DFT results

- gaseous SbF5⁻, doublet, anion of: antimony pentafluoride: ωB97X-D3(BJ) shortest centre–ligand Sb–F bond distance 1.892 Å, longest center-to-ligand Sb–F distance 1.963 Å, minimum bond angle θ(F–Sb–F) 90 °, widest angle at antimony between two Sb–F bonds 180 °